Calculated properties

[HSE06] Zr3TaN (space group Pm-3m): calculated energy band gap = 0.00 eV
[PBEsol] (101)-oriented CrTi4Ge3 surface (space group I4/mcm), 4.4 Å thick film: average nearest-neighbour interatomic distance = 2.502 angstrom, extent of the slab's atomic coordinates along the surface normal = 3.115 angstrom, shortest interatomic distance d_min = 1.929 angstrom
[PBEsol] (11-20)-oriented GaInAg2Ca4 surface (space group R-3m), 7.8 Å thick film: DOS within ~0.2 eV of EF = 0.768 states/eV per atom
[BEEF-vdW] Pt4Ta (space group C2/m), N_i^× center, in the platinum-rich limit, using a cell of 30 atoms (remark: doubtful: it includes the strain energy of another functional's geometry): formation enthalpy = 1.51 eV